Crystal; Case; Functional; Remark; Log10 of the net rate per site in s⁻¹, ignoring competing reactions (150 °C); Log10 of the net rate per site in s⁻¹, ignoring competing reactions (250 °C); Log10 of the net rate per site in s⁻¹, ignoring competing reactions (350 °C); Log10 of the net rate per site in s⁻¹, ignoring competing reactions (450 °C)
amorphous SiO2 after drying, with exposed, strained Si and a free OH coverage of 1.4 per nm²; reaction SnCl4 → SnCl3* + Cl* (opening one of the surface's Si-O bonds), 1.45 nm² cell, gas at 10 Pa; transition-state theory on optB88-vdW//r2SCAN+rVV10; "r2SCAN+rVV10 missed its lab check on sticking probabilities; an unconfirmed saddle; one patch of a glass that a learned potential made; the slab has a lower form; with estimated vibrations"; 1.9; 1.6; 1.4; 1.2